crystal, system, method, remark, result
additional H atom in a-Ru37Ta37N26, "averaged over supercells, no ZPE correction", DFT-r2SCAN, not checked against measurements; a learned potential made the glass, "solution energy at the most stable site (per atom, from H2 gas) -0.32 eV"
additional F atom in a-W64B20N16, "single cell, lowest-energy site, W neighbors at 2.12, 2.25 and 2.39 Å, no ZPE", DFT-r2SCAN, "not checked against measurements; a site's energy may be too low, if the glass itself settled; a most stable site has a host atom moved to another place, and a lower one may have been missed; a learned potential made the glass", "solution energy at the most stable site (per atom, from F2 gas) -3.41 eV"
additional O atom in a-Ru50Zr50, "one cell, deepest site, nearby atoms: Zr (2.08, 2.08, 2.15, 2.40, 2.47 Å), ZPE omitted", RPBE on rescaled r²SCAN geometries, not checked against measurements; a learned potential made the glass, "solution energy at the most stable site (per atom, from triplet O2 gas) -4.11 eV"
additional C atom in a-Ti35Si22N43, "1 cell, minimum-energy site, neighbor distances d(Si) = 1.85, 1.85, 1.86, 1.88 Å, excl. ZPE", PBEsol on rescaled r²SCAN geometries, "not checked against measurements; a most stable site has a host atom moved to another place, and a lower one may have been missed; a learned potential made the glass", "solution energy at the most stable site (per atom, from diamond) -0.18 eV"
additional B atom in a-Ti35Al15N50, "averaged over supercells, no ZPE correction", DFT-r2SCAN, "not checked against measurements; the glass itself settled at a site, which makes this unsure; a most stable site has a host atom moved to another place, and a lower one may have been missed; a site's energy may be too low, if the glass itself settled; a cell of the glass isn't fully settled; a learned potential made the glass", "solution energy at the most stable site (per atom, from α-rhombohedral B) -0.51 eV"
additional N atom in a-Ti35Si22N43, "in one cell, at the most stable site, with nearby atoms Si 1.69, Ti 1.98, Ti 2.04, Ti 2.11 Å away, without zero-point energy", PBEsol on rescaled r²SCAN geometries, not checked against measurements; a learned potential made the glass, "solution energy at the most stable site (per atom, from N2 gas) -1.55 eV"
additional F atom in a-Ir45Ta55, "1 cell, minimum-energy site, neighbor distances d(Ta) = 2.12, 2.13, 2.15, 2.67 Å, excl. ZPE", DFT-r2SCAN, not checked against measurements; a learned potential made the glass, "solution energy at the most stable site (per atom, from F2 gas) -3.06 eV"
additional B atom in a-Ta2N, "in one cell, at the most stable site, with nearby atoms Ta 2.30, Ta 2.33, Ta 2.40, Ta 2.42, Ta 2.43, Ta 2.44, Ta 2.56, Ta 2.62 Å away, without zero-point energy", PBEsol on rescaled r²SCAN geometries, "not checked against measurements; a site's energy may be too low, if the glass itself settled; a most stable site has a host atom moved to another place, and a lower one may have been missed; a learned potential made the glass", "solution energy at the most stable site (per atom, from α-rhombohedral B) -1.88 eV"
additional S atom in a-TiN, "in a single cell, at the most stable site, nearest Ti atoms at 2.39, 2.50, 2.53, 2.55, 2.62, 2.71 Å, bare DFT energy without ZPE", RPBE on rescaled r²SCAN geometries, "not checked against measurements; a site's energy may be too low, if the glass itself settled; a most stable site has a host atom moved to another place, and a lower one may have been missed; a learned potential made the glass", "solution energy at the most stable site (per atom, from triplet S2 gas) -2.58 eV"
additional F atom in a-Ta36Si14N50, "1 cell, minimum-energy site, neighbor distances d(Ta) = 2.22, 2.35, 2.40, 2.56 Å, excl. ZPE", DFT-r2SCAN, "not checked against measurements; a cell of the glass isn't fully settled; a most stable site has a host atom moved to another place, and a lower one may have been missed; a learned potential made the glass", "solution energy at the most stable site (per atom, from F2 gas) -3.87 eV"
additional C atom in a-W2C, "one cell, deepest site, nearby atoms: W (2.05, 2.06, 2.08, 2.08, 2.10 Å), ZPE omitted", DFT-r2SCAN, not checked against measurements; a learned potential made the glass, "solution energy at the most stable site (per atom, from diamond) -0.31 eV"
additional S atom in a-Ta4N5, "in one cell, at the most stable site, with nearby atoms Ta 2.44, Ta 2.51, Ta 2.59, Ta 2.69, N 2.78, Ta 3.07 Å away, without zero-point energy", PBEsol on rescaled r²SCAN geometries, "not checked against measurements; a site's energy may be too low, if the glass itself settled; a most stable site has a host atom moved to another place, and a lower one may have been missed; a learned potential made the glass", "solution energy at the most stable site (per atom, from triplet S2 gas) -2.49 eV"
additional Ar atom in a-Ta2N, "in one cell, at the most stable site, with nearby atoms N 2.71, N 2.72, Ta 2.74, N 2.81, Ta 2.82, Ta 2.86, N 2.92, N 2.97, Ta 3.17, Ta 3.30, Ta 3.38, Ta 3.47 Å away, without zero-point energy", DFT-r2SCAN, "not checked against measurements; the glass itself settled at a site, which makes this unsure; a learned potential made the glass", "solution energy at the most stable site (per atom, from Ar gas) 3.61 eV"
additional F atom in a-Ti42C17N41, "averaged over supercells, no ZPE correction", PBEsol on rescaled r²SCAN geometries, "not checked against measurements; a site's energy may be too low, if the glass itself settled; a cell of the glass isn't fully settled; a most stable site has a host atom moved to another place, and a lower one may have been missed; the glass itself settled at a site, which makes this unsure; a learned potential made the glass", "solution energy at the most stable site (per atom, from F2 gas) -4.30 eV"
additional N atom in a-W2C, "averaged over supercells, no ZPE correction", PBEsol on rescaled r²SCAN geometries, "not checked against measurements; a most stable site has a host atom moved to another place, and a lower one may have been missed; a learned potential made the glass", "solution energy at the most stable site (per atom, from N2 gas) -1.32 eV"
an extra C atom in amorphous TaC, "in one cell, at the most stable site, with nearby atoms Ta 2.12, Ta 2.16, Ta 2.27, Ta 2.29, Ta 2.34 Å away, without zero-point energy", DFT-r2SCAN, not checked against measurements; a learned potential made the glass, "solution energy at the most stable site (per atom, from diamond) -0.11 eV"
an extra Ar atom in amorphous TiN, "mean over cells, without zero-point energy", PBEsol on rescaled r²SCAN geometries, "not checked against measurements; the glass itself settled at a site, which makes this unsure; a most stable site has a host atom moved to another place, and a lower one may have been missed; a site's energy may be too low, if the glass itself settled; a learned potential made the glass", "solution energy at the most stable site (per atom, from Ar gas) 2.24 eV"
additional S atom in a-WSi2, "in one cell, at the most stable site, with nearby atoms W 2.34, W 2.40, W 2.40, Si 2.41 Å away, without zero-point energy", RPBE on rescaled r²SCAN geometries, "not checked against measurements; a most stable site has a host atom moved to another place, and a lower one may have been missed; a learned potential made the glass", "solution energy at the most stable site (per atom, from triplet S2 gas) -0.63 eV"
additional O atom in a-Hf41Si11N48, "one cell, deepest site, nearby atoms: Hf (2.13, 2.18, 2.21, 2.34, 2.35 Å), ZPE omitted", DFT-r2SCAN, not checked against measurements; a learned potential made the glass, "solution energy at the most stable site (per atom, from triplet O2 gas) -4.67 eV"
additional He atom in a-TaN, "in one cell, at the most stable site, with nearby atoms N 2.38, N 2.52, N 2.53, N 2.58, Ta 2.64, N 2.67, N 2.70, Ta 2.77, Ta 2.87, Ta 3.02, Ta 3.12, Ta 3.12, Ta 3.18, Ta 3.35, Ta 3.36 Å away, without zero-point energy", PBEsol on rescaled r²SCAN geometries, not checked against measurements; a learned potential made the glass, "solution energy at the most stable site (per atom, from He gas) 0.64 eV"
an extra O atom in amorphous Ti42C17N41, "in one cell, at the most stable site, with nearby atoms Ti 1.75, Ti 1.94, N 2.55 Å away, without zero-point energy", PBEsol on rescaled r²SCAN geometries, not checked against measurements; a cell of the glass isn't fully settled; a learned potential made the glass, "solution energy at the most stable site (per atom, from triplet O2 gas) -3.72 eV"
an extra C atom in amorphous Ta4N5, "in one cell, at the most stable site, with nearby atoms Ta 2.11, Ta 2.18, Ta 2.22, Ta 2.24, Ta 2.26 Å away, without zero-point energy", RPBE on rescaled r²SCAN geometries, "not checked against measurements; a cell of the glass isn't fully settled; a most stable site has a host atom moved to another place, and a lower one may have been missed; a learned potential made the glass", "solution energy at the most stable site (per atom, from diamond) -0.48 eV"
an extra S atom in amorphous Ta2N, "in one cell, at the most stable site, with nearby atoms Ta 2.38, Ta 2.39, Ta 2.41, Ta 2.47, Ta 2.53, Ta 2.62, Ta 2.93 Å away, without zero-point energy", PBEsol on rescaled r²SCAN geometries, "not checked against measurements; a most stable site has a host atom moved to another place, and a lower one may have been missed; a learned potential made the glass", "solution energy at the most stable site (per atom, from triplet S2 gas) -2.77 eV"
additional N atom in a-Ti35Al15N50, "averaged over supercells, no ZPE correction", RPBE on rescaled r²SCAN geometries, not checked against measurements; a learned potential made the glass, "solution energy at the most stable site (per atom, from N2 gas) -1.50 eV"